Calculated properties

Crystal  Symmetry  Method  Elastic tensor component C11 [GPa]  Elastic tensor component C12 [GPa]  Elastic tensor component C13 [GPa]  Elastic tensor component C22 [GPa]  Elastic tensor component C23 [GPa]  Elastic tensor component C33 [GPa]
Mg2Si2AsP3  C2  r²SCAN  119  60.0  39.4  122  54.9  137